(001)-oriented Mo11V surface (Immm), 6.6 Å thick
functional: PBEsol
calculated band gap: 0.00 eV

Zn5Se2Te3 (Imm2)
functional: r2SCAN
calculated band gap: 1.41 eV

(101)-oriented BiIn surface (P4/nmm), 10.4 Å thick
functional: HSE06
calculated band gap: 0.00 eV

(110)-oriented CuAuBa2 surface (Amm2), 9.7 Å thick
functional: HSE06
calculated band gap: 0.00 eV